Calculated properties

At the TM level, In2BrCl (space group Pm) shows a mixing enthalpy with respect to Cmcm InCl and Cmcm InBr of 8.635 meV atom⁻¹.